Computed values

[optB88-vdW//rev-vdW-DF2] dissociation of adsorbed Si(CH₃)₂ into adsorbed SiCH₃ and CH₃ on the (101) surface of θ-CuAl₂, Al/Cu-terminated (remark: the same calculation in rev-vdW-DF2 missed its lab check): forward barrier Ea,fwd, referenced to the adsorbed reactant = 1.07 eV
[ωB97M-V/C-PCM//B3LYP-D4] aqueous-phase reaction of H₂O₂ with the titanium silicate model cluster TiF₃–OSi(OH)₃ that breaks the Ti–O bond but preserves the O–O bond, pathway with the entering group first bound to the metal, at 1 M etchant with 3 more explicit waters (remark: this method missed its lab check; includes the metal's uptake of water; the metal may hold too few waters; forms with a further bridge, which can be much lower, were left out): Gibbs free energy of the reactant complex relative to the separated reactants at 25 °C = -47.3 kJ/mol, free energy of the Ti–O bond-forming transition state TS1 relative to the isolated reactants at 25 °C = -14.3 kJ/mol, Gibbs energy change at 25 °C from the separated reactants to the first intermediate (bond uncleaved, metal bearing a new group other than water) = -45.2 kJ/mol, ΔG(IM2) relative to isolated reactants (bond unbroken, new metal-bound group other than H₂O, T = 25 °C) = -0.3 kJ/mol, third-intermediate free energy relative to infinitely separated reactants (non-water ligand added to the metal, bond still intact, T = 25 °C) = -41.1 kJ/mol, ΔG(I4) relative to reactants at infinite separation, bond intact, new group other than water on the metal, 25 °C = -14.3 kJ/mol
[r2SCAN with half a core hole] amorphous Ga-Zn oxide (Ga:Zn = 1:1), O atom (neighbours Ga at 1.83 Å (which has 4 O), Ga at 1.87 Å (4 O), Ga at 2.18 Å (6 O); 2.01 Å from the defect) at an O vacancy (charge +2; the missing O was bonded to 2 Ga and 1 Zn; nearest metals Zn at 1.6 Å, Ga at 2.2 Å, Ga at 2.6 Å, Zn at 3.2 Å and Ga at 3.3 Å), 1 eV broadening, energy scale calibrated to ZnO's measured peak (remark: not checked against measurements; a learned potential made the glass; includes a lasting rearrangement of the glass): O K-edge absorption cross section at the 1st of 2 peaks = 0.98 Mb, oxygen K-edge photoabsorption cross section at peak 2 of 2 = 1.24 Mb
[HSE06-D3(BJ)] a-SiO₂ (4.1 OH/nm²), band of the O-H stretch of OH bonded to Hf (one mode per cell) at the reacting site after the step (O)2HfCl2* + H2O → (O)2HfCl(OH)* + HCl (earlier: HfCl4 binds at O-H and loses Cl as HCl, then the grafted group loses Cl as HCl to another O-H), slab model with a cell area of 1.5 nm² (remark: such values missed their lab check in r2SCAN+rVV10; one small patch, and a learned potential made the glass; the product may have lower forms): band position (harmonic approximation) = 3936 cm^-1